Simulation summary

RaY2F8 (C2/m); r²SCAN; volume per atom 14.4 Å^3/atom
Mn2ZnGa2 (C2/m); r²SCAN; volume per atom 15.6 Å^3/atom